Calculated properties

In₂ZnGeN₄ in #121, Cu substitutional on In
functional: r2SCAN, against HSE06's band edges
defect's donor level, below the conduction-band bottom: 0.91 eV
defect's acceptor level, above the valence-band top: 1.30 eV
defect's deepest level, from the nearer band edge: 0.62 eV

ScY₂N₃ in #164, Ag interstitial
functional: a hydrogen-like model (on r2SCAN's band mass)
remark: a hydrogen-like estimate
defect's donor level, below the conduction-band bottom: 0.00 eV
defect's deepest level, from the nearer band edge: 0.00 eV

ZnHg₂Se₃ in #9, Ag interstitial
functional: a hydrogen-like model (on r2SCAN+rVV10's band mass)
remark: a hydrogen-like estimate
defect's donor level, below the conduction-band bottom: 0.00 eV
defect's deepest level, from the nearer band edge: 0.00 eV

MgAl2O4 spinel in Fd-3m, O vacancy
functional: r2SCAN, against HSE06's band edges
defect's donor level, below the conduction-band bottom: 3.03 eV
defect's deepest level, from the nearer band edge: 3.21 eV